First-principles data

| formula | symmetry | system | method | remark | result |
|---|---|---|---|---|---|
| a-InGaZnO<sub>4</sub> (low density, 4.75 g/cc) | - | H atom (of a hydroxyl; nearest O at 0.982 and 1.80 Å; its O has Ga at 1.96 Å (which has 4 O), In at 2.20 Å (6 O), In at 2.49 Å (6 O)) at interstitial H (charge +1; as a hydroxyl; nearest metals Zn at 2.4 Å, Ga at 2.5 Å, Ga at 2.6 Å, In at 2.8 Å and In at 3.0 Å) | HSE06 on r²SCAN geometries | such values missed their lab check, which had only other elements; a learned potential made the glass; includes a lasting rearrangement of the glass | NQCC C_Q for ²H 0.237 MHz; EFG asymmetry parameter η 0.07 |
| parallel bilayer of CdI2-type PbCl2 on InSe in AbbA CaB stacking | - | sites lettered from the bottom, anions in capitals, strained to a common lattice | HSE06-D3(BJ) on r²SCAN+rVV10 geometries | not checked against measurements; sensitive to the layer spacing, which this method didn't relax | relative energy (AbbA BcA stacking taken as zero) -9.81 meV per unit cell |
| dissociation of SiCl<sub>3</sub>N(C(CH<sub>3</sub>)(NCH<sub>3</sub>))(CH<sub>3</sub>)* into SiCl<sub>2</sub>N(C(CH<sub>3</sub>)(NCH<sub>3</sub>))(CH<sub>3</sub>)* and Cl* on Si-terminated IrSi(011) (b < a < c setting) | - | - | harmonic transition-state theory on rev-vdW-DF2 | this method missed its lab check on barriers; a lower, chelated state may have been missed; DFT didn't follow the whole path | 200 °C forward rate constant, log10(k/s⁻¹) 8.3; 300 °C forward rate constant, log10(k/s⁻¹) 9.1; 400 °C forward rate constant, log10(k/s⁻¹) 9.6 |
| 4H-CSi | - | (V<sub>C</sub> + H<sub>i</sub>) complex, 4H polytype, charge 0, spin 1/2, on the quasi-cubic site of C, about Cs symmetry, nucleus: Si with 4 C at 1.88 to 1.90 Å, 3.14 Å from the atom with the most spin | hybrid DFT (HSE06) | the isotropic part lacks core polarization | weakest principal silicon-29 hyperfine coupling -13.1 MHz; middle principal silicon-29 HFC value by magnitude -13.8 MHz; ²⁹Si principal hyperfine coupling constant of largest magnitude -16.6 MHz |
| surface reaction SiIN(CH<sub>3</sub>)<sub>2</sub>(a) → N(CH<sub>3</sub>)<sub>2</sub>(a) + SiI(a) on ZrSi<sub>2</sub>(021) terminated by Si (cell with c < a < b) | - | - | r²SCAN+rVV10//rev-vdW-DF2 | the same calculation in rev-vdW-DF2 missed its lab check | activation energy from the adsorbed reactant 0.50 eV |
| beta-N<sub>4</sub>Si<sub>3</sub> | P6<sub>3</sub>/m | (B<sub>Si</sub> + B<sub>Si</sub>) complex, in its lowest form at each charge | DD-r²SCAN | the pair may not be bound; not checked against measurements | minimum eigenvalue of the elastic dipole tensor P(q = -2), electron chemical potential at the VBM (positive for a defect that expands the host) -22.8 eV; middle of the three eigenvalues of the elastic dipole P, charge state q = -2, Fermi level pinned at the VBM, P > 0 for expansion -21.8 eV; maximum principal elastic dipole, charge -2, E<sub>F</sub> − E<sub>VBM</sub> = 0 (positive for expansion) -21.4 eV |
| hydrogen-free a-SiOC containing 9 at.% carbon (Si<sub>42</sub>C<sub>10</sub>O<sub>64</sub> cell) | - | one He atom, at one cell's lowest site, centred 3.01 Å from the nearest atom of the undisturbed glass, closest contact He to O 3.01 Å | r²SCAN on r²SCAN+rVV10 geometries | not checked against measurements; the glass is a bond-switching model | solution energy (relative to the free gas, negative if bound) 0.00 eV |
| uncovered (111) face of rhodium | - | F atom (bonded to S, and to Rh of the surface; one of 2 alike) of intact adsorbed SF4, coverage 1.01 per nm² | r²SCAN+rVV10 | - | internuclear distance of the fluorine-sulfur bond 1.79 Å; adsorbate–surface F–Rh bond length 2.23 Å; perpendicular height above the outermost heavy atom of the adsorbate-free substrate 2.2 Å |